Ta4Se3S5 (space group R3m)
functional: rSCAN
remark: doubtful: it includes the strain energy of another functional's geometry
energy relative to the Cm order with 58% unlike pairs: 2.382 meV/atom